Relaxed structures from a DFT study of interstitial F at the coincidence interface of RuAl(110) with Ti(0001)

They can include metastable forms and reference structures, such as a clean host or a free molecule. Learned potentials proposed many of the starting structures, and made any amorphous part.

A periodic cell (Al60FRu60Ti72), relaxed in r2SCAN with the first 38 atoms held:
193
Lattice="8.9482 4.2182 0 -2.9827 12.6547 0 -0.1492 -0.9537 22.2344" pbc="T T T"
Ti 2.856 1.254 19.24
Ti 2.778 13.701 19.25
Ti -0.05 1.439 19.283
Ti -1.22 3.969 19.327
Ti 4.975 8.47 19.323
Ti 6.72 10.925 19.283
Ti 3.974 11.203 19.319
Ti 5.659 13.474 19.33
Ti 6.041 5.853 19.366
Ti 3.259 6.085 19.406
Ti 0.498 6.358 19.377
Ti 2.273 8.807 19.404
Ti -0.477 9.043 19.405
Ti 7.348 3.346 19.546
Ti 4.458 3.516 19.536
Ti 1.592 3.727 19.467
Ti 1.17 11.446 19.471
Ti -1.696 11.624 19.53
Ru 5.856 7.551 21.419
Ru 5.816 11.782 21.43
Ru -0.094 3.385 21.458
Ru 2.894 3.369 21.535
Ru -0.136 7.584 21.454
Ru 2.866 7.565 21.456
Ru -0.166 11.747 21.544
Ru 2.815 11.728 21.479
Ru -0.139 -0.886 21.566
Ru 5.859 3.344 21.566
Al 1.38 1.241 21.705
Al 4.337 1.221 21.696
Al -1.605 5.46 21.748
Al 4.301 13.88 21.736
Al 4.407 5.44 21.793
Al 7.379 5.45 21.752
Al 1.424 5.458 21.792
Al -1.681 9.682 21.786
Al 1.304 9.677 21.804
Al 4.324 9.673 21.759
Ru 0.036 2.192 1.518
Ru 3.003 2.184 1.503
Al 1.522 4.296 1.508
Al 4.504 4.29 1.535
Al 7.475 4.291 1.542
Ru 0.023 6.402 1.534
Ru 6.01 6.408 1.543
Al -1.487 8.508 1.49
Al 1.507 8.511 1.497
Al 4.505 8.514 1.489
Al 7.492 8.516 1.485
Ru 2.997 10.618 1.548
Ru 5.985 10.619 1.526
Al -1.483 12.73 1.536
Al 1.499 12.726 1.512
Al 4.477 12.724 1.487
Ru 2.986 14.828 1.513
Ru 5.958 14.83 1.537
Ru 3.022 6.403 1.557
Ru -0.004 10.617 1.559
Ru 0.013 0.071 3.629
Al 1.514 2.183 3.644
Al 4.487 2.181 3.645
Ru 0.025 4.293 3.61
Ru 3.005 4.29 3.624
Ru 5.985 4.288 3.632
Al -1.474 6.4 3.649
Al 7.491 6.401 3.649
Ru 0.009 8.508 3.604
Ru 3.002 8.509 3.601
Ru 5.995 8.512 3.601
Ru 0.01 12.727 3.622
Ru 2.994 12.724 3.613
Ru 5.971 12.723 3.602
Al 1.509 6.401 3.657
Al 4.507 6.401 3.66
Al -1.494 10.616 3.663
Al 1.5 10.615 3.666
Al 4.492 10.615 3.655
Al 4.478 14.834 3.655
Ru 2.995 2.186 5.749
Al 1.512 4.294 5.726
Al 4.495 4.292 5.742
Al 7.469 4.288 5.744
Ru 0.013 6.404 5.749
Ru 3.003 6.399 5.744
Ru 5.998 6.401 5.745
Al -1.496 8.508 5.701
Al 1.503 8.512 5.698
Al 4.504 8.508 5.694
Al 7.494 8.511 5.713
Al -1.492 12.728 5.73
Al 1.49 12.726 5.711
Al 4.49 12.726 5.71
Ru 0.018 2.183 5.751
Ru -0.003 10.616 5.759
Ru 2.998 10.62 5.756
Ru 5.982 10.614 5.752
Ru 2.994 14.836 5.756
Ru 5.973 14.836 5.763
Al 1.498 2.18 7.842
Al 4.478 2.186 7.844
Al 1.502 6.408 7.835
Al 4.52 6.4 7.819
Ru -0.013 8.511 7.814
Ru 3.014 8.514 7.791
Ru 6.006 8.511 7.819
Al 1.486 10.616 7.849
Ru -0.013 12.721 7.842
Ru 2.976 12.723 7.812
Ru 5.969 12.724 7.841
Ru -0.002 0.065 7.879
Ru 0.039 4.296 7.855
Ru 3.002 4.292 7.869
Ru 5.982 4.291 7.888
Al -1.484 6.4 7.866
Al 7.483 6.4 7.854
Al -1.499 10.617 7.89
Al 4.499 10.62 7.868
Al 4.483 14.834 7.867
Al 1.509 8.506 9.738
Al 4.539 8.52 9.808
Al 1.457 12.747 9.82
Al 4.413 12.725 9.817
Al 1.543 4.318 9.93
Al 4.495 4.293 9.93
Al 7.458 4.284 9.938
Al -1.49 8.507 9.868
Al 7.519 8.509 9.851
Al -1.52 12.72 9.892
Ru 2.971 2.182 10.047
Ru 3.049 6.446 9.993
Ru 0.026 2.195 10.072
Ru 0.026 6.412 10.104
Ru 5.992 6.436 10.097
Ru 2.973 10.594 10.121
Ru 2.965 14.816 10.066
Ru 0.022 10.629 10.208
Ru 5.956 10.623 10.184
Ru 5.951 14.78 10.156
Ti 4.408 2.05 12.048
Ti 1.754 6.697 11.958
Ti 1.518 2.149 12.09
Ti 7.537 6.525 12.078
Ti 4.636 6.841 12.126
Ti 4.314 14.528 12.138
Ti 1.016 9.673 12.221
Ti 3.912 9.824 12.157
Ti 5.554 12.068 12.185
Ti 2.679 12.214 12.219
Ti -0.839 7.261 12.328
Ti 6.382 9.112 12.283
Ti -1.747 10.083 12.261
Ti -0.1 12.332 12.267
Ti -0.028 -0.1 12.355
Ti 5.966 4.319 12.387
Ti 3.101 4.472 12.408
Ti 0.167 4.586 12.354
F 2.698 8.34 12.705
Ti 2.93 1.284 14.509
Ti 0.045 1.536 14.539
Ti 6.122 5.984 14.533
Ti 2.746 13.749 14.5
Ti 0.553 6.316 14.627
Ti -0.528 9.001 14.57
Ti 6.661 10.834 14.572
Ti 3.953 11.207 14.567
Ti 1.151 11.274 14.562
Ti 5.611 13.523 14.552
Ti 7.408 3.425 14.65
Ti 4.536 3.576 14.68
Ti 1.701 3.795 14.665
Ti -1.146 4.043 14.659
Ti 3.374 6.049 14.719
Ti 2.207 8.712 14.703
Ti -1.682 11.638 14.654
Ti 5.078 8.489 14.768
Ti 4.339 1.965 16.994
Ti 1.468 2.168 16.99
Ti 7.575 6.621 16.976
Ti 4.803 6.845 17.029
Ti 2.026 7.127 17.024
Ti -0.78 7.401 17
Ti 6.507 9.291 17.049
Ti 3.677 9.537 16.992
Ti 0.89 9.745 17.032
Ti -1.902 9.964 17.043
Ti 5.349 11.864 16.972
Ti 2.515 12.067 17.008
Ti 4.21 14.4 16.985
Ti -0.125 -0.189 17.106
Ti 5.981 4.26 17.117
Ti 3.153 4.486 17.14
Ti 0.354 4.756 17.09
Ti -0.274 12.256 17.065

A periodic cell (Al60FRu60Ti72), relaxed in r2SCAN with the first 38 atoms held:
193
Lattice="8.9482 4.2182 0 -2.9827 12.6547 0 -0.1492 -0.9537 22.2344" pbc="T T T"
Ti 2.856 1.254 19.24
Ti 2.778 13.701 19.25
Ti -0.05 1.439 19.283
Ti -1.22 3.969 19.327
Ti 4.975 8.47 19.323
Ti 6.72 10.925 19.283
Ti 3.974 11.203 19.319
Ti 5.659 13.474 19.33
Ti 6.041 5.853 19.366
Ti 3.259 6.085 19.406
Ti 0.498 6.358 19.377
Ti 2.273 8.807 19.404
Ti -0.477 9.043 19.405
Ti 7.348 3.346 19.546
Ti 4.458 3.516 19.536
Ti 1.592 3.727 19.467
Ti 1.17 11.446 19.471
Ti -1.696 11.624 19.53
Ru 5.856 7.551 21.419
Ru 5.816 11.782 21.43
Ru -0.094 3.385 21.458
Ru 2.894 3.369 21.535
Ru -0.136 7.584 21.454
Ru 2.866 7.565 21.456
Ru -0.166 11.747 21.544
Ru 2.815 11.728 21.479
Ru -0.139 -0.886 21.566
Ru 5.859 3.344 21.566
Al 1.38 1.241 21.705
Al 4.337 1.221 21.696
Al -1.605 5.46 21.748
Al 4.301 13.88 21.736
Al 4.407 5.44 21.793
Al 7.379 5.45 21.752
Al 1.424 5.458 21.792
Al -1.681 9.682 21.786
Al 1.304 9.677 21.804
Al 4.324 9.673 21.759
Ru 0.037 2.198 1.521
Ru 3.004 2.188 1.504
Al 1.524 4.3 1.51
Al 4.504 4.295 1.534
Al 7.478 4.296 1.542
Ru 0.026 6.406 1.537
Ru 6.011 6.413 1.545
Al -1.487 8.511 1.49
Al 1.513 8.515 1.497
Al 4.505 8.518 1.488
Al 7.493 8.521 1.486
Ru 2.999 10.622 1.547
Ru 5.988 10.622 1.527
Al -1.482 12.735 1.535
Al 1.502 12.73 1.509
Al 4.48 12.728 1.487
Ru 2.988 14.834 1.512
Ru 5.96 14.834 1.538
Ru 3.024 6.408 1.557
Ru -0.002 10.62 1.56
Ru 0.015 0.081 3.628
Al 1.519 2.19 3.646
Al 4.49 2.188 3.643
Ru 0.027 4.3 3.613
Ru 3.008 4.298 3.626
Ru 5.985 4.298 3.63
Ru 0.015 8.513 3.601
Ru 3.009 8.516 3.606
Ru 5.995 8.52 3.603
Ru 0.015 12.732 3.62
Ru 2.996 12.731 3.608
Ru 5.976 12.731 3.604
Al 4.479 14.843 3.65
Al -1.47 6.407 3.655
Al 1.517 6.408 3.663
Al 4.508 6.409 3.664
Al 7.488 6.409 3.659
Al -1.489 10.623 3.665
Al 1.507 10.622 3.663
Al 4.495 10.623 3.657
Al 1.526 4.305 5.725
Al 4.499 4.304 5.741
Al 7.47 4.305 5.739
Al -1.474 8.523 5.698
Al 1.51 8.519 5.699
Al 4.513 8.523 5.704
Al 7.481 8.522 5.712
Al -1.486 12.739 5.723
Al 1.508 12.738 5.709
Al 4.475 12.737 5.703
Ru 0.022 2.197 5.753
Ru 3.005 2.197 5.75
Ru 0.023 6.409 5.756
Ru 3.014 6.416 5.76
Ru 5.987 6.413 5.76
Ru 0.016 10.632 5.756
Ru 3.001 10.622 5.757
Ru 5.987 10.635 5.757
Ru 5.969 14.847 5.754
Ru 2.998 14.852 5.753
Al 1.516 2.198 7.84
Ru 0.038 4.307 7.833
Ru 0.019 8.525 7.807
Ru 3.016 8.521 7.816
Ru 6 8.523 7.837
Al -1.494 10.628 7.847
Ru 0.004 12.741 7.824
Ru 2.982 12.739 7.83
Ru 5.967 12.737 7.808
Ru 0.004 0.081 7.866
Al 4.493 2.202 7.852
Ru 3.018 4.315 7.875
Ru 5.986 4.306 7.888
Al -1.472 6.411 7.867
Al 1.53 6.417 7.859
Al 4.503 6.414 7.882
Al 7.478 6.414 7.852
Al 1.515 10.631 7.87
Al 4.489 10.63 7.868
Al 4.477 14.85 7.867
Al -1.513 8.482 9.793
Al 1.537 8.534 9.805
Al 4.506 8.507 9.835
Al 1.442 12.746 9.839
Al 4.468 12.747 9.816
Al 1.538 4.304 9.88
Al 4.507 4.321 9.935
Al 7.465 4.3 9.93
Al 7.554 8.526 9.857
Al -1.499 12.75 9.863
Ru 0.03 2.206 10.047
Ru 2.995 2.198 10.054
Ru 0.05 6.44 10.074
Ru 6.016 6.453 10.097
Ru -0.02 10.608 10.075
Ru 2.978 14.823 10.1
Ru 5.979 14.821 10.149
Ru 3 6.449 10.184
Ru 5.974 10.557 10.162
Ru 2.989 10.68 10.182
Ti 4.412 2.06 12.101
Ti 1.508 2.203 12.054
Ti 7.57 6.53 12.093
Ti -1.06 6.955 12.132
Ti 1.13 10.089 12.084
Ti 4.362 14.528 12.138
Ti 4.648 6.712 12.151
Ti 6.244 9.019 12.225
Ti -1.749 9.946 12.18
Ti 5.384 11.849 12.242
Ti 2.756 12.285 12.187
Ti -0.001 -0.134 12.345
Ti 0.246 4.704 12.342
Ti 1.79 7.113 12.288
Ti 3.607 9.364 12.313
Ti -0.153 12.422 12.275
Ti 6.002 4.295 12.385
Ti 3.049 4.518 12.37
F -0.07 8.609 12.68
Ti 2.886 1.309 14.513
Ti 0.078 1.504 14.524
Ti 5.616 13.482 14.515
Ti 2.786 13.757 14.524
Ti -1.151 4.026 14.584
Ti 6.163 5.952 14.563
Ti 3.315 6.175 14.585
Ti 6.66 10.757 14.597
Ti 3.873 11.101 14.566
Ti 1.151 11.424 14.588
Ti -1.656 11.511 14.594
Ti 7.398 3.406 14.662
Ti 4.537 3.631 14.656
Ti 1.675 3.771 14.654
Ti 0.58 6.279 14.743
Ti 4.992 8.461 14.655
Ti -0.58 8.933 14.662
Ti 2.262 8.707 14.786
Ti 4.335 1.964 16.968
Ti 1.471 2.171 17.002
Ti 7.584 6.602 16.98
Ti 4.785 6.855 17.014
Ti -0.775 7.381 17.002
Ti 6.482 9.237 17.028
Ti 3.703 9.538 17.037
Ti 0.872 9.758 17.007
Ti -1.916 9.939 17.024
Ti 5.332 11.858 16.965
Ti 2.518 12.061 17.009
Ti 4.214 14.397 16.998
Ti -0.122 -0.195 17.096
Ti 5.981 4.25 17.123
Ti 3.14 4.496 17.117
Ti 0.334 4.736 17.101
Ti 2.017 7.119 17.081
Ti -0.292 12.257 17.058

A periodic cell (Al60FRu60Ti72), relaxed in r2SCAN with the first 38 atoms held:
193
Lattice="8.9482 4.2182 0 -2.9827 12.6547 0 -0.1492 -0.9537 22.2344" pbc="T T T"
Ti 2.856 1.254 19.24
Ti 2.778 13.701 19.25
Ti -0.05 1.439 19.283
Ti -1.22 3.969 19.327
Ti 4.975 8.47 19.323
Ti 6.72 10.925 19.283
Ti 3.974 11.203 19.319
Ti 5.659 13.474 19.33
Ti 6.041 5.853 19.366
Ti 3.259 6.085 19.406
Ti 0.498 6.358 19.377
Ti 2.273 8.807 19.404
Ti -0.477 9.043 19.405
Ti 7.348 3.346 19.546
Ti 4.458 3.516 19.536
Ti 1.592 3.727 19.467
Ti 1.17 11.446 19.471
Ti -1.696 11.624 19.53
Ru 5.856 7.551 21.419
Ru 5.816 11.782 21.43
Ru -0.094 3.385 21.458
Ru 2.894 3.369 21.535
Ru -0.136 7.584 21.454
Ru 2.866 7.565 21.456
Ru -0.166 11.747 21.544
Ru 2.815 11.728 21.479
Ru -0.139 -0.886 21.566
Ru 5.859 3.344 21.566
Al 1.38 1.241 21.705
Al 4.337 1.221 21.696
Al -1.605 5.46 21.748
Al 4.301 13.88 21.736
Al 4.407 5.44 21.793
Al 7.379 5.45 21.752
Al 1.424 5.458 21.792
Al -1.681 9.682 21.786
Al 1.304 9.677 21.804
Al 4.324 9.673 21.759
Ru 0.03 2.18 1.518
Ru 2.998 2.17 1.501
Al 1.517 4.285 1.505
Al 4.497 4.278 1.532
Al 7.471 4.278 1.542
Ru 0.016 6.389 1.533
Ru 6.004 6.395 1.544
Al -1.495 8.496 1.49
Al 1.5 8.5 1.497
Al 4.495 8.503 1.488
Al 7.483 8.505 1.485
Ru 2.99 10.605 1.547
Ru 5.978 10.606 1.527
Al -1.489 12.717 1.536
Al 1.493 12.714 1.513
Al 4.47 12.712 1.491
Ru 2.982 14.816 1.513
Ru 5.953 14.815 1.538
Ru 3.016 6.391 1.555
Ru -0.01 10.603 1.558
Ru 0.004 0.047 3.631
Al 1.508 2.158 3.636
Al 4.473 2.157 3.641
Ru 0.015 4.269 3.605
Ru 2.992 4.268 3.619
Ru 5.974 4.265 3.629
Al 7.478 6.377 3.65
Ru -0.005 8.483 3.603
Ru 2.987 8.488 3.603
Ru 5.976 8.489 3.598
Ru -0.001 12.701 3.624
Ru 2.977 12.702 3.614
Ru 5.96 12.7 3.606
Al -1.487 6.375 3.652
Al 1.496 6.378 3.652
Al 4.489 6.377 3.659
Al -1.502 10.591 3.667
Al 1.485 10.591 3.663
Al 4.475 10.593 3.659
Al 4.467 14.81 3.655
Ru 0.014 2.146 5.738
Ru 2.979 2.148 5.748
Al 1.506 4.258 5.719
Al 4.474 4.259 5.734
Al 7.455 4.255 5.743
Ru 2.976 6.37 5.746
Ru 5.97 6.365 5.739
Al -1.495 8.474 5.71
Al 1.471 8.475 5.699
Al 4.47 8.478 5.697
Al 7.473 8.474 5.693
Al -1.501 12.689 5.737
Al 1.471 12.694 5.722
Al 4.455 12.692 5.707
Ru -0.001 6.364 5.751
Ru -0.011 10.582 5.767
Ru 2.964 10.583 5.758
Ru 5.964 10.586 5.754
Ru 2.972 14.805 5.751
Ru 5.956 14.799 5.761
Al 1.49 2.136 7.844
Al 4.451 2.136 7.842
Ru 0.018 4.247 7.827
Al 4.46 6.363 7.819
Al 7.481 6.351 7.809
Ru -0.017 8.463 7.848
Ru 2.943 8.469 7.809
Ru 5.982 8.467 7.784
Al 4.45 10.571 7.844
Ru 2.944 12.677 7.83
Ru 5.937 12.679 7.814
Ru -0.015 0.023 7.881
Ru 5.955 4.243 7.876
Ru 2.992 4.254 7.866
Al -1.486 6.357 7.865
Al 1.472 6.355 7.866
Al -1.509 10.567 7.879
Al 1.458 10.572 7.895
Ru -0.033 12.673 7.866
Al 4.451 14.792 7.852
Al 4.487 8.458 9.711
Al -1.574 8.449 9.823
Al 7.497 8.453 9.813
Al 4.405 12.687 9.812
Al 1.524 4.246 9.873
Al 7.441 4.228 9.933
Al 4.475 4.256 9.947
Al 1.463 8.456 9.886
Al -1.536 12.662 9.916
Al 1.423 12.671 9.864
Ru 5.998 6.378 9.974
Ru 2.962 2.132 10.068
Ru -0.005 2.151 10.073
Ru 2.986 6.394 10.075
Ru 5.935 10.535 10.118
Ru 5.913 14.75 10.092
Ru 2.93 14.772 10.053
Ru -0.042 6.332 10.19
Ru -0.046 10.518 10.196
Ru 2.976 10.572 10.19
Ti 4.633 6.529 11.915
Ti 4.427 2.014 12.088
Ti 1.499 2.173 12.07
Ti 7.538 6.668 12.075
Ti 4.332 14.559 12.066
Ti -0.549 7.667 12.22
Ti 3.822 9.504 12.188
Ti 6.765 9.653 12.172
Ti -1.751 10.142 12.197
Ti 5.539 12.044 12.218
Ti 2.765 12.187 12.23
Ti 0.291 4.727 12.309
Ti 1.995 7.052 12.324
Ti 1.106 9.904 12.325
Ti -0.107 12.406 12.311
Ti -0.06 -0.046 12.379
Ti 6.001 4.32 12.409
Ti 3.074 4.431 12.388
F 5.472 8.222 12.651
Ti 2.918 1.357 14.528
Ti 0.047 1.597 14.522
Ti 3.993 11.086 14.522
Ti 5.61 13.561 14.516
Ti 2.826 13.757 14.504
Ti 3.404 6.138 14.626
Ti 0.567 6.421 14.6
Ti 2.323 8.774 14.59
Ti -0.488 9.096 14.595
Ti 6.804 11 14.585
Ti 1.177 11.455 14.635
Ti -1.641 11.674 14.64
Ti 7.413 3.399 14.672
Ti 4.572 3.619 14.68
Ti 1.719 3.865 14.677
Ti 6.231 5.882 14.688
Ti 5.083 8.51 14.659
Ti -1.026 4.086 14.764
Ti 4.35 1.97 16.979
Ti 1.476 2.211 16.979
Ti 7.604 6.622 17.011
Ti 4.827 6.887 17.005
Ti -0.746 7.426 17.008
Ti 6.496 9.302 17.019
Ti 3.707 9.535 17.002
Ti -1.895 9.976 17.018
Ti 5.354 11.886 16.973
Ti 2.551 12.077 17.018
Ti 4.23 14.418 17.013
Ti -0.114 -0.165 17.096
Ti 5.992 4.266 17.14
Ti 3.178 4.51 17.129
Ti 0.386 4.814 17.099
Ti 2.03 7.16 17.052
Ti 0.923 9.777 17.057
Ti -0.27 12.274 17.076

A periodic cell (Al60FRu60Ti72), relaxed in r2SCAN with the first 38 atoms held:
193
Lattice="8.9482 4.2182 0 -2.9827 12.6547 0 -0.1492 -0.9537 22.2344" pbc="T T T"
Ti 2.856 1.254 19.24
Ti 2.778 13.701 19.25
Ti -0.05 1.439 19.283
Ti -1.22 3.969 19.327
Ti 4.975 8.47 19.323
Ti 6.72 10.925 19.283
Ti 3.974 11.203 19.319
Ti 5.659 13.474 19.33
Ti 6.041 5.853 19.366
Ti 3.259 6.085 19.406
Ti 0.498 6.358 19.377
Ti 2.273 8.807 19.404
Ti -0.477 9.043 19.405
Ti 7.348 3.346 19.546
Ti 4.458 3.516 19.536
Ti 1.592 3.727 19.467
Ti 1.17 11.446 19.471
Ti -1.696 11.624 19.53
Ru 5.856 7.551 21.419
Ru 5.816 11.782 21.43
Ru -0.094 3.385 21.458
Ru 2.894 3.369 21.535
Ru -0.136 7.584 21.454
Ru 2.866 7.565 21.456
Ru -0.166 11.747 21.544
Ru 2.815 11.728 21.479
Ru -0.139 -0.886 21.566
Ru 5.859 3.344 21.566
Al 1.38 1.241 21.705
Al 4.337 1.221 21.696
Al -1.605 5.46 21.748
Al 4.301 13.88 21.736
Al 4.407 5.44 21.793
Al 7.379 5.45 21.752
Al 1.424 5.458 21.792
Al -1.681 9.682 21.786
Al 1.304 9.677 21.804
Al 4.324 9.673 21.759
Ru 0.04 2.204 1.52
Ru 3.007 2.195 1.501
Al 1.528 4.306 1.51
Al 4.509 4.301 1.535
Al 7.48 4.301 1.541
Ru 0.03 6.411 1.536
Ru 6.015 6.42 1.546
Al -1.479 8.516 1.49
Al 1.516 8.52 1.496
Al 4.512 8.523 1.488
Al 7.498 8.526 1.488
Ru 3.004 10.627 1.547
Ru 5.993 10.628 1.529
Al -1.477 12.74 1.532
Al 1.506 12.735 1.508
Al 4.484 12.732 1.486
Ru 2.991 14.839 1.511
Ru 5.964 14.839 1.537
Ru 3.028 6.413 1.557
Ru 0.003 10.625 1.558
Ru 0.023 0.089 3.625
Al 1.526 2.199 3.642
Al 4.494 2.198 3.635
Ru 0.038 4.309 3.614
Ru 3.014 4.309 3.625
Ru 5.992 4.308 3.631
Ru 0.027 8.522 3.604
Ru 3.018 8.526 3.604
Ru 6.004 8.528 3.607
Ru 0.024 12.741 3.615
Ru 3.004 12.741 3.608
Ru 5.987 12.739 3.601
Al 4.487 14.852 3.648
Al -1.457 6.416 3.659
Al 1.525 6.418 3.662
Al 4.514 6.42 3.669
Al 7.498 6.419 3.658
Al -1.476 10.632 3.659
Al 1.517 10.631 3.659
Al 4.506 10.633 3.658
Ru 3.014 2.213 5.747
Al 1.536 4.319 5.732
Al 4.507 4.322 5.742
Al 7.482 4.319 5.738
Al -1.459 8.533 5.7
Al 1.536 8.537 5.702
Al 4.508 8.536 5.709
Al 7.509 8.537 5.713
Al -1.467 12.753 5.718
Al 1.505 12.751 5.707
Al 4.499 12.754 5.696
Ru 2.999 14.865 5.739
Ru 5.991 14.865 5.745
Ru 0.039 2.212 5.751
Ru 0.046 6.43 5.764
Ru 3.017 6.429 5.766
Ru 6.001 6.43 5.76
Ru 0.031 10.638 5.75
Ru 3.016 10.646 5.756
Ru 6.002 10.641 5.758
Al 1.533 2.221 7.845
Al 4.495 2.215 7.844
Al 7.507 6.433 7.842
Ru 0.057 8.536 7.823
Ru 3.023 8.542 7.838
Ru 6.023 8.545 7.817
Al -1.449 10.642 7.842
Ru 0.007 12.757 7.835
Ru 2.994 12.754 7.807
Ru 5.992 12.756 7.797
Al 4.477 14.866 7.817
Ru 0.029 0.105 7.854
Ru 0.062 4.335 7.856
Ru 3.032 4.331 7.885
Ru 5.997 4.323 7.882
Al -1.437 6.433 7.865
Al 1.543 6.432 7.901
Al 4.51 6.436 7.867
Al 1.525 10.648 7.865
Al 4.503 10.645 7.871
Al -1.452 8.534 9.771
Al 4.586 8.541 9.821
Al 7.538 8.532 9.839
Al 4.457 12.724 9.793
Al 1.478 12.77 9.815
Al 1.569 4.341 9.909
Al 4.521 4.336 9.944
Al 7.482 4.325 9.912
Al 1.533 8.532 9.873
Al -1.494 12.747 9.899
Ru 5.955 14.832 9.986
Ru 0.055 2.225 10.052
Ru 3.007 2.21 10.077
Ru 3.055 6.492 10.145
Ru 6.036 6.461 10.057
Ru 0.03 10.664 10.134
Ru 6.02 10.662 10.108
Ru 3.001 14.836 10.084
Ru 0.03 6.431 10.238
Ru 3.016 10.606 10.179
Ti -1.692 10.314 11.956
Ti 4.447 2.051 12.095
Ti 1.508 2.212 12.086
Ti 7.556 6.557 12.056
Ti 4.685 6.682 12.126
Ti 4.353 14.394 12.061
Ti 3.427 9.188 12.204
Ti 5.048 11.396 12.19
Ti 2.574 12.087 12.203
Ti -0.063 -0.075 12.349
Ti 0.15 4.718 12.313
Ti 1.795 6.928 12.274
Ti -1.016 7.343 12.321
Ti 6.33 9.114 12.267
Ti -0.098 12.456 12.287
Ti 6.028 4.246 12.384
Ti 3.082 4.475 12.382
Ti 0.836 9.659 12.375
F 6.058 13.056 12.63
Ti 2.898 1.319 14.533
Ti 0.036 1.512 14.528
Ti 6.177 5.915 14.547
Ti 2.783 13.691 14.484
Ti 7.391 3.294 14.616
Ti 1.664 3.825 14.636
Ti 3.328 6.144 14.597
Ti 0.487 6.363 14.614
Ti 7.758 8.189 14.609
Ti 4.965 8.461 14.566
Ti 3.803 10.979 14.592
Ti 1.07 11.35 14.631
Ti -1.686 11.61 14.622
Ti 5.556 13.412 14.589
Ti 4.526 3.609 14.674
Ti 2.167 8.667 14.686
Ti -0.547 8.96 14.745
Ti 6.697 10.722 14.712
Ti 4.332 1.95 16.97
Ti 1.459 2.176 16.983
Ti 7.577 6.588 16.995
Ti 4.786 6.844 16.999
Ti -0.781 7.376 17.041
Ti 6.45 9.211 17.044
Ti 3.672 9.476 17.015
Ti -1.953 9.94 16.984
Ti 5.321 11.841 16.965
Ti 2.5 12.051 17.015
Ti 4.198 14.371 16.991
Ti -0.142 -0.196 17.088
Ti 5.973 4.242 17.12
Ti 3.138 4.481 17.124
Ti 0.313 4.752 17.075
Ti 1.985 7.107 17.064
Ti 0.89 9.755 17.076
Ti -0.308 12.249 17.067
